DFT results

Task: estimate the HSE06 hybrid DFT result for Ca_Bi in Aurivillius-phase SrBi2Ta2O9 in Cmc21.
Answer: d_min(Ca–O), q = +1 2.26 Å, off-center displacement of Ca (charge state +1) 0.49 Å, d_min(Ca–O), q = -1 2.31 Å and off-center displacement of Ca (charge state -1) 0.02 Å